{"compound": "ZrTiZnGa", "space_group": "I-4m2, No. 119", "system": "Nb on the Zr site, substitution level 1/8", "method": "r²SCAN+SOC", "density of states within about 0.4 eV of the Fermi level [states/eV per atom]": 0.702}
{"compound": "PdPt2Al", "space_group": "P4/mmm, No. 123", "method": "DFT-PBEsol", "density of states within about 0.4 eV of the Fermi level [states/eV per atom]": 0.670, "shear modulus (Hill average) [GPa]": 88.49, "Young's modulus (Hill average) [GPa]": 235.7, "energy of mixing from Pt3Al and Pd3Al in the Pm-3m structure [meV/atom]": -3.545, "Poisson's ratio (Hill average)": 0.332, "longitudinal speed of sound in a polycrystal [km/s]": 4.825}
{"compound": "SnSb11", "space_group": "P3m1, No. 156", "system": "Ga on the Sn site, substitution level 1/4", "method": "DFT-PBEsol", "density of states within about 0.4 eV of the Fermi level [states/eV per atom]": 0.333}
{"compound": "MoRu3Al2", "space_group": "P4/mmm, No. 123", "system": "Ni on the Al site, substitution level 1/8", "method": "DFT-r2SCAN", "density of states within about 0.4 eV of the Fermi level [states/eV per atom]": 0.688}
{"compound": "SrAg6Zn6", "space_group": "C2/m, No. 12", "system": "neutral interstitial Ag, 26-atom supercell", "method": "r²SCAN+SOC", "density of states within about 0.4 eV of the Fermi level [states/eV per atom]": 0.294}
{"compound": "Ni12AgSn3", "space_group": "P4/mmm", "system": "Co substituting for Ni (site 1 of 5), 4.17% Co", "method": "DFT-r2SCAN", "density of states within about 0.4 eV of the Fermi level [states/eV per atom]": 0.815, "spin polarisation near the Fermi level [%]": -37.08, "net spin moment of the cell [μB]": 6.865, "largest spin moment on one atom [μB]": 2.085}
{"compound": "Sr4Bi2Sb", "space_group": "I-42d, No. 122", "method": "DFT-PBEsol", "density of states within about 0.4 eV of the Fermi level [states/eV per atom]": 0.710}
{"compound": "Ta4V2C3", "space_group": "P3m1, No. 156", "system": "neutral O in an interstitial position, 36-atom supercell", "method": "DFT-r2SCAN", "density of states within about 0.4 eV of the Fermi level [states/eV per atom]": 0.411}
{"compound": "BaNi4Ga6", "space_group": "P-6m2, No. 187", "method": "r²SCAN+rVV10", "density of states within about 0.4 eV of the Fermi level [states/eV per atom]": 0.389}
{"compound": "SrLa3Au4", "space_group": "P4/mmm, No. 123", "system": "neutral Sr antisite on the La site (site 3 of 3), 32-atom supercell", "method": "DFT-PBEsol", "density of states within about 0.4 eV of the Fermi level [states/eV per atom]": 0.766}
{"compound": "Nb2WAlC2", "space_group": "P3m1, No. 156", "system": "neutral vacant Nb site (site 4 of 4), 48-atom supercell", "method": "DFT-HSE06", "density of states within about 0.4 eV of the Fermi level [states/eV per atom]": 0.312}
{"compound": "β-plutonium sesquioxide", "system": "neutral vacant O site (4-fold site), 30-atom supercell", "method": "DFT-PBEsol", "remark": "doubtful", "density of states within about 0.4 eV of the Fermi level [states/eV per atom]": 1.766, "spin polarisation near the Fermi level [%]": 99.46}
{"compound": "ZrMnGa5", "space_group": "P4/mmm, No. 123", "system": "Ta on the Zr site, substitution level 1/4", "method": "DFT-PBEsol", "remark": "doubtful", "density of states within about 0.4 eV of the Fermi level [states/eV per atom]": 0.483, "spin polarisation near the Fermi level [%]": -3.41, "net spin moment of the cell [μB]": 0.758, "largest spin moment on one atom [μB]": 1.491}
{"compound": "ScAg4", "space_group": "I4/m, No. 87", "system": "Pb on the Ag site, Pb doping level: 4.17%", "method": "DFT-HSE06", "density of states within about 0.4 eV of the Fermi level [states/eV per atom]": 0.245}
{"compound": "Nb5MoSn2", "space_group": "P-4m2, No. 115", "system": "neutral C in an interstitial position, 32-atom supercell", "method": "DFT-PBEsol", "density of states within about 0.4 eV of the Fermi level [states/eV per atom]": 0.822}
{"compound": "Pt5Al3", "space_group": "Pbam, No. 55", "system": "Ni on the Al site (next to 2 Al and 10 Pt), substitution level 1/12", "method": "r²SCAN+rVV10", "remark": "doubtful: the average over energy may be far from the value at the Fermi level itself, and can even change the other way", "density of states within about 0.4 eV of the Fermi level [states/eV per atom]": 0.337}
{"compound": "In3Cu2Co2Sb3", "space_group": "P3m1, No. 156", "system": "Ru on the Co site (next to 1 Cu, 1 In and 6 Sb), substitution level 1/6", "method": "r²SCAN-L", "density of states within about 0.4 eV of the Fermi level [states/eV per atom]": 0.470}
{"compound": "Hf3ZrRh4Cu4Zn4", "space_group": "I222", "method": "SG4", "density of states within about 0.4 eV of the Fermi level [states/eV per atom]": 0.551}
{"compound": "MoNi9Al2", "space_group": "P4/mmm, No. 123", "system": "Zn on the Ni site (site 3 of 4), substitution level 1/36", "method": "DFT-r2SCAN", "remark": "doubtful: the average over energy may be far from the value at the Fermi level itself, and can even change the other way", "density of states within about 0.4 eV of the Fermi level [states/eV per atom]": 0.622}
{"compound": "Hf3CP", "space_group": "Cmcm, No. 63", "system": "S on the C site, substitution level 1/6", "method": "DFT-PBEsol", "density of states within about 0.4 eV of the Fermi level [states/eV per atom]": 0.337}
{"compound": "Sc6CuTe2", "space_group": "P-62m, No. 189", "system": "I on the Te site, substitution level 1/6", "method": "DFT (LDA)", "density of states within about 0.4 eV of the Fermi level [states/eV per atom]": 1.136}
{"compound": "Ni3Au2Zn3", "space_group": "P-4m2, No. 115", "method": "SCAN", "density of states within about 0.4 eV of the Fermi level [states/eV per atom]": 0.566}
{"compound": "La2Pt4AlGe3", "space_group": "P-4m2, No. 115", "method": "r²SCAN+SOC", "density of states within about 0.4 eV of the Fermi level [states/eV per atom]": 0.515}
{"compound": "Sr2Au2Bi", "space_group": "P4/mbm, No. 127", "method": "DFT-r2SCAN", "density of states within about 0.4 eV of the Fermi level [states/eV per atom]": 0.500}
{"compound": "Y3Mn2Ge7", "space_group": "P2/m", "method": "DFT-r2SCAN", "density of states within about 0.4 eV of the Fermi level [states/eV per atom]": 0.544}
{"compound": "MgLaPdSi2", "space_group": "I-4m2, No. 119", "system": "Sn on the Si site, substitution level 1/10", "method": "DFT-r2SCAN", "density of states within about 0.4 eV of the Fermi level [states/eV per atom]": 0.256}
{"compound": "La2PtAl3", "space_group": "R-3m, No. 166", "system": "Zn on the Al site, substitution level 1/12", "method": "DFT-PBEsol", "density of states within about 0.4 eV of the Fermi level [states/eV per atom]": 0.582}
{"compound": "Ag7In6", "space_group": "R-3m, No. 166", "system": "neutral vacant In site (8-fold site), 26-atom supercell", "method": "DFT-r2SCAN", "density of states within about 0.4 eV of the Fermi level [states/eV per atom]": 0.339}
{"compound": "Ge2Si3C3", "space_group": "Pm, No. 6", "system": "neutral Si antisite on the Ge site (site 2 of 2), 32-atom supercell", "method": "r²SCAN+SOC", "density of states within about 0.4 eV of the Fermi level [states/eV per atom]": 0.143}
{"compound": "niobium gallium carbide MAX phase", "system": "Cl on the C site, substitution level 1/8", "method": "HSEsol", "density of states within about 0.4 eV of the Fermi level [states/eV per atom]": 0.348}
{"compound": "Mg7Au", "space_group": "Fm-3m, No. 225", "method": "DFT (LDA)", "remark": "doubtful", "density of states within about 0.4 eV of the Fermi level [states/eV per atom]": 0.489}
{"compound": "Sc2Co4MgZn", "space_group": "Amm2, No. 38", "method": "DFT-r2SCAN", "remark": "doubtful: the cells may be in different spin or electronic states, so their differences needn't come from the stated change", "density of states within about 0.4 eV of the Fermi level [states/eV per atom]": 0.733, "shear modulus (Hill average) [GPa]": 66.25, "Young's modulus (Hill average) [GPa]": 170.3, "energy of mixing from ScCo2Zn and ScCo2Mg in the Cmcm structure [meV/atom]": 44.78}